Computed values

the gas-phase dissociative ionization e⁻ + HMe-amd → CH3NHC(CH3)NCH2 + H⁺ + 2 e⁻, parent molecule: N,N'-dimethylacetamidine by B2GP-PLYP-D3(BJ)//ωB97X-D3(BJ) (remark: this method's mean absolute error is over its lab check's limit) → thermodynamic energy threshold E_thr at 0 K 17.20 eV
aqueous conversion of [Ru(C4H3O6)(H2O)3] (octahedral, doublet, ligand bound by 1 alcohol O and 2 carboxyl O, protonated at alcohol O) to [Ru(C4H3O6)(H2O)4] (octahedral, doublet, ligand bound by 1 alcohol O and 1 carboxyl O, protonated at alcohol O), balanced by liquid water; ligand, in any protonation state: L-tartrate by LC-ωPBE-D3(BJ)/SMD//B3LYP-D4 with no outer waters (remark: not checked against measurements) → standard Gibbs free energy change at 25 °C 33.3 kJ/mol
initially clean Ge(100)-p(2×2) with buckled dimers after adsorption of 6.3 Br atoms per nm², reaction Br(g) → Br(surface), 1.28 nm² cell by rev-vdW-DF2//r²SCAN+rVV10 (remark: r2SCAN+rVV10 missed its lab check on metals) → mean energy of reaction for building up this coverage from zero -2.95 eV
indium gallium oxide (amorphous, 2 In per 1 Ga), O atom (bonded to 2 In and 1 Ga; 2.96 Å from the defect) at interstitial H (charge +1; as a hydroxyl; nearest metals Ga at 2.3 Å, Ga at 2.5 Å, In at 2.7 Å, In at 3.1 Å and In at 3.3 Å) by LAK on r²SCAN geometries (remark: such values missed their lab check; a learned potential made the glass; includes a lasting rearrangement of the glass) → electric quadrupole coupling constant C_Q of the O-17 nucleus 4.59 MHz
(10-10)-cut slab of B4 (wurtzite, P63mc) GaN with 6 cationic layers and vacuum on both sides, 2×1 cell, with 3 H2O taken up on each face per 33 Å² cell by one-shot HSE06 on r²SCAN+rVV10 orbitals and geometries (remark: this method missed its lab check; some molecules are loosely bound and turn easily; sensitive to the arrangement of H; the k-mesh can miss a band edge) → IE from the bulk valence band edge (two-face mean) 6.88 eV
Bi2Pd3S2 (I213), r2SCAN structure by LAK + Boltzmann transport with a constant mean free path (remark: the same calculation in r2SCAN missed its lab check) → ordinary Hall coefficient R0 in the weak-field limit at 295 K (negative for electron-like carriers) 4.56 ×10⁻¹⁰ m³/C
cubic STO, C on the Sr site (C_Sr) by DD-RSH-CAM → charge-state transition level (+2/0) referenced to the VBM 4.04 eV, charge-state transition level (+2/0) under the CBM 0.23 eV
antiparallel-stacked heterobilayer of SnS2 atop H-phase MoTe2 with the stacking sequence AbA AcB, sites lettered from the bottom, anions in capitals, strained to a common lattice by rev-vdW-DF2 (remark: not checked against measurements; rough, as the gap is nearly or fully closed) → electrostatic potential difference (vacuum above minus vacuum below) -216.1 mV
the gas-phase dissociative ionization e⁻ + SeHF → SeF + H⁺ + 2 e⁻ by r²SCAN-D4//ωB97X-D3(BJ) (remark: not checked against measurements) → thermodynamic energy threshold E_thr at 0 K 16.63 eV
AlN(000-1) surface with hydrogen adatoms, reaction H* + H* → H2(g) (recombinative desorption) at two neighbouring top atoms (N-H and N-H), H on three top atoms in four, 1.00 nm² cell by RPBE//r²SCAN+rVV10 (remark: not checked against measurements; the path was followed in a higher electronic state) → reaction energy to the adsorbed products, before desorption 4.55 eV, E_des of the gaseous product -0.04 eV
hydroxylated α-cristobalite SiO2(101) (single silanols, 4.9 OH/nm²), N atom (in C6H20HfN3O3Sn; bonded to 2 C and Hf; one of 2 alike) of the adsorbed product of the step Sn-O-H* + Hf(NMe2)4 → Sn-O-Hf(NMe2)3* + HNMe2 (earlier: SnCl4 binds at O-H and loses Cl as HCl, then H2O replaces the grafted group's Cl with OH, releasing HCl (three times)), coverage 0.61 per nm² by PBEsol ΔSCF on r²SCAN+rVV10 geometries (remark: not checked against measurements; the product may have lower forms) → ΔEB(N 1s) vs. N bonded to 2 C and 1 Hf in Hf(NMe2)4(g) 0.30 eV
single V atom on freestanding graphene with a divacancy reconstructed into three pentagons and three heptagons by rev-vdW-DF2 on r²SCAN+rVV10 geometries (remark: the same calculation in r2SCAN+rVV10 missed its lab check) → maximum binding energy over all sites, relative to the free atom (positive = bound) 2.92 eV, ETS − E_free atom for penetration through the sheet -0.27 eV, lowest-energy-site energy with respect to an adatom on the pristine monolayer -1.65 eV, ETS for penetration vs. adatom on the pristine sheet 1.00 eV